formula; system; functional; remark; result
pristine Cu(111); "C atom (in C8H13Pt; bonded to 3 H and C) of the adsorbed product of the step Pt(MeCp)Me3 → Pt(MeCp)Me2* + Me*, coverage 1.14 per nm²"; r2SCAN ΔSCF on r2SCAN+rVV10 geometries; "not checked against measurements; the product may have lower forms"; initial-state part of the C 1s shift (relative to C bonded to 3 H and C in gaseous Pt(MeCp)Me3, after adding the adsorbate-free surface's work function) 1.22 eV
Si0.5Ge0.5(100)-(2×1):Cl with one Cl per dimer atom; "C atom (in C5H5; bonded to H and 2 C; one of 3 alike) of reacted MgCp2 (turned into C10H10ClMg (with Cl from the slab, on Cl and Si)), coverage 0.82 per nm²"; r2SCAN ΔSCF on r2SCAN+rVV10 geometries; "not checked against measurements; one random arrangement of the alloy; other products may be lower"; initial-state effect on the C 1s BE shift relative to the C atom bonded to H, 2 C and Mg in MgCp2 vapor 1.67 eV
monoclinic ZrO2; C_O–Sr_Zr, charge -2, on the O site with 4 Zr at 2.15 to 2.27 Å, atom: C with 1 O at 1.55 Å, 3 Zr at 2.09 to 2.33 Å and 1 Sr at 2.54 Å, part of the defect; r2SCAN ΔSCF; such values missed their lab check; initial-state C 1s binding-energy shift with respect to the C interstitial with charge +4 -8.59 eV
diamond (C); Pt_C defect, charge +2, atom: C with 3 C at 1.50 to 1.51 Å and 1 Pt at 1.85 Å, 1.9 Å from the defect; r2SCAN ΔSCF; "such values missed their lab check; one k-point can split like atoms by about 0.3 eV"; C 1s initial-state CLS vs. defect-free bulk 2.26 eV
hydroxyl-terminated wurtzite ZnO(0001) with bridging OH at a surface density of 5.6 nm⁻²; C atom (bonded to O and Mo, and to O of the surface) of intact adsorbed Mo(CO)6, coverage 0.92 per nm²; r2SCAN ΔSCF on r2SCAN+rVV10 geometries; "not checked against measurements; the slab has an unscreened polarization field; a bond of the surface opens"; initial-state part of the C 1s shift (relative to C bonded to O and Mo in gaseous hexacarbonylmolybdenum) -2.21 eV
bare hexagonal La2O3(0001); "C atom (in C2H5S; bonded to 3 H and C) of reacted EtSH (split into C2H5S (on La) and H (on O)), coverage 0.83 per nm²"; r2SCAN ΔSCF on r2SCAN+rVV10 geometries; "not checked against measurements; other products may be lower"; initial-state part of the C 1s shift (relative to C bonded to 3 H and C in gaseous EtSH) -0.35 eV
bare, unpassivated NiSi(010) (space group No. 62, Pnma setting, b shortest); "C atom (bonded to 3 H and C; one of 6 alike) of intact adsorbed SiH2(NHtBu)2, coverage 0.44 per nm²"; r2SCAN ΔSCF on r2SCAN+rVV10 geometries; "not checked against measurements; the thin slab distorts; the surface is metastable, as it has a lower form"; initial-state part of the C 1s shift (relative to C bonded to 3 H and C in gaseous SiH2(NHtBu)2, after adding the adsorbate-free surface's work function) 1.14 eV
hydroxylated cubic bixbyite Y2O3(111) (3.1 bridging OH/nm²); "C atom (in C3H9Si; bonded to 3 H and Si; one of 3 alike) of the adsorbed product of the step O-H* + SiMe3(NMe2) → O-SiMe3* + HNMe2, coverage 0.52 per nm²"; r2SCAN ΔSCF on r2SCAN+rVV10 geometries; "not checked against measurements; the product may have lower forms"; initial-state component of the C 1s chemical shift with respect to C with one Si and 3 H neighbours in N,N-dimethyltrimethylsilylamine vapour -0.07 eV
α-cristobalite SiO2(101) with 4.9 single silanols per nm²; "C atom (in C2H6OSSb; bonded to 3 H and C) of the adsorbed product of the step O-Sb(OEt)2* + H2S → O-Sb(OEt)(SH)* + EtOH (earlier: Sb(OEt)3 binds at O-H and loses OEt as EtOH), coverage 0.61 per nm²"; r2SCAN ΔSCF on r2SCAN+rVV10 geometries; "not checked against measurements; the product may have lower forms"; initial-state part of the C 1s shift (relative to C bonded to 3 H and C in gaseous Sb(OEt)3) 0.51 eV
clean TiN(100) surface; "C atom (bonded to 3 H and Al; one of 2 alike) of intact adsorbed AlHMe2, coverage 0.86 per nm²"; r2SCAN ΔSCF on r2SCAN+rVV10 geometries; not checked against measurements; initial-state part of the C 1s shift (relative to C bonded to 3 H and Al in gaseous AlHMe2, after adding the adsorbate-free surface's work function) -0.18 eV
bare monoclinic HfO2(-111); "C atom (in C5HF6O2; bonded to O and 2 C; one of 2 alike) of reacted hexafluoroacetylacetone (enol) (split into C5HF6O2 (on Hf) and H (on O)), coverage 0.76 per nm²"; r2SCAN ΔSCF on r2SCAN+rVV10 geometries; "not checked against measurements; other products may be lower"; initial-state part of the C 1s shift (relative to C bonded to O and 2 C in gaseous Hhfac, a mean over 2 such atoms) 0.08 eV
bare C54-phase TiSi2(001); "C atom (bonded to 3 H and Si; one of 3 alike) of intact adsorbed SiMe3(OMe), coverage 0.64 per nm²"; r2SCAN ΔSCF on r2SCAN+rVV10 geometries; "not checked against measurements; the thin slab distorts; the surface is metastable, as it has a lower form; at best metastable, as a reacted form is lower; a bond of the surface opens"; initial-state part of the C 1s shift (relative to C bonded to 3 H and Si in gaseous SiMe3(OMe), after adding the adsorbate-free surface's work function) 0.91 eV
clean cubic TaN(100) in a distorted geometry; "C atom (bonded to 3 H and C; one of 4 alike) of intact adsorbed Zr(NEtMe)4, coverage 0.65 per nm²"; r2SCAN ΔSCF on r2SCAN+rVV10 geometries; "not checked against measurements; the thin slab distorts; the surface is metastable, as it has a lower form; the slab is probably too thin, so it may be 0.4 eV off"; initial-state part of the C 1s shift (relative to C bonded to 3 H and C in gaseous Zr(NEtMe)4, after adding the adsorbate-free surface's work function) 0.93 eV
4H-SiC(1-100)/SiO2 interface structure; "C atom (bonded to 3 Si at 1.79 to 1.81 Å; 2.8 Å from the defect's centre; 0.8 Å into the 4H-SiC from the interface) at C on Si's site (charge -1; spin moment 1 μB; 2.3 Å into the 4H-SiC from the interface) in a stack"; PBEsol ΔSCF on HSE06 geometries; "atoms' shifts narrowly missed their lab check; one small model of the interface"; "C 1s chemical shift due to initial-state effects, relative to the same atom in the defect-free system -2.02 eV; final-state (screening) contribution to the C 1s binding energy shift relative to the same atom in the defect-free structure -0.20 eV"
pristine Al(111); "C atom (in C12H10Co2O6; bonded to 3 H and C; one of 3 alike) of reacted dicobalt hexacarbonyl tert-butylacetylene (rearranged), coverage 0.91 per nm²"; r2SCAN ΔSCF on r2SCAN+rVV10 geometries; "not checked against measurements; other products may be lower"; initial-state part of the C 1s shift (relative to C bonded to 3 H and C in gaseous CCTBA, after adding the adsorbate-free surface's work function) -0.19 eV
clean Ge(100)-p(2×2) surface with asymmetric dimers; "C atom (bonded to H and 2 C; one of 3 alike) of intact adsorbed pyridine, coverage 0.78 per nm²"; r2SCAN ΔSCF on r2SCAN+rVV10 geometries; not checked against measurements; initial-state part of the C 1s shift (relative to C bonded to H and 2 C in gaseous pyridine, a mean over 3 such atoms) 1.60 eV
clean Cu2O(111) surface; "C atom (in C2F3O2; bonded to 3 F and C) of reacted CF3COOH (split into C2F3O2 (on Cu) and H (on O)), coverage 0.81 per nm²"; r2SCAN ΔSCF on r2SCAN+rVV10 geometries; "not checked against measurements; another termination may be more stable; the surface is metastable, as it has a lower form; includes a rearrangement of the slab; other products may be lower"; C 1s BE shift due to initial-state effects (ref. C bound to 3 F and C in CF3COOH vapour) -0.65 eV